First-principles data

We ran r2SCAN meta-GGA on a Zn(Sb) center in La2CuSbS5 (space group Ima2) (1 in 4) and found that its lattice parameter along the a axis is 13.25 angstrom, its unit-cell edge length b is 7.633 angstrom, its c-axis lattice parameter is 7.731 angstrom, its doped-site bond distance d_avg, averaged over the 4 nearest neighbours is 2.475 angstrom and its ΔV_atom/V_atom is 0.289 %. When a Ge(Pt) center (next to 11 Pt and 1 Ti) in Ti-Pt compound TiPt8 (space group I4/mmm) (6.25% Ge) is calculated with r2SCAN meta-GGA, the lattice parameter along the a axis is 8.406 angstrom, the c-axis lattice parameter is 3.865 angstrom, the doped-site bond distance d_avg, averaged over the 12 nearest neighbours is 2.781 angstrom and the ΔV_atom/V_atom is 0.106 %. When Si substituting for In (site 4 of 4) in ScIn4N5 (space group Cm) (1 in 12) is calculated with r2SCAN meta-GGA, the lattice parameter along the a axis is 11.53 angstrom, the unit-cell edge length b is 3.488 angstrom, the c-axis lattice parameter is 8.521 angstrom, the doped-site bond distance d_avg, averaged over the 4 nearest neighbours is 1.791 angstrom and the ΔV_atom/V_atom is -3.012 %. When a Cu(Zn) center in lithium zinc chloride LiZnCl3 (space group Cmc21) (1 in 6) is calculated with r2SCAN+D3(BJ), the lattice parameter along the a axis is 3.704 angstrom, the unit-cell edge length b is 18.77 angstrom, the c-axis lattice parameter is 6.082 angstrom, the doped-site bond distance d_avg, averaged over the 4 nearest neighbours is 2.257 angstrom and the ΔV_atom/V_atom is -0.940 %.